Calculated properties

r²SCAN on r²SCAN+rVV10 geometries predicts that a surface W atom (bonded to 10 W, and to Cl of the adsorbate; level with the adsorbate-free surface's top heavy atom; one of 4 alike) beside reacted AlCl3 (split into AlCl (on W) and 2 × Cl (on W)) on bare W(110) (coverage 0.88 per nm²) (remark: other products may be lower) has an atoms-in-molecules (AIM) charge on W in the ground state of 0.14 e, a net Bader charge of the core-ionized tungsten atom, core-hole charge included of -0.43 e and a spread of initial-state W 4f7/2 binding-energy shifts over like sites (maximum minus minimum) of 0.10 eV.